DFT results

At the rev-vdW-DF2 on r2SCAN+rVV10 geometries level, the reaction Si-O + HF → Si-F + H-O of one molecule with one Si-O bond in SiO2 in the amorphous state (for one representative 1.62 Å Si–O bond, attacked Si coordinated by 4 O, leaving O by 2 Si, Si–O–Si angle 128°) (remark: not checked against measurements; a learned potential made the glass) shows an energy of the unreacted molecule adjacent to the bond vs. the isolated molecule and guest-free glass of -0.27 eV.